{"compound": "Sc2NbB6", "space_group": "P6/mmm", "method": "r²SCAN", "heat of formation [eV atom⁻¹]": -1.0}
{"compound": "tetragonal CsRbNa2O2", "space_group": "P4/nmm, No. 129", "method": "r²SCAN", "density ρ [g/cm3]": 4.25, "E_hull (compound itself excluded from the hull) [meV per atom]": 18, "energy of cohesion [eV atom⁻¹]": 2.75}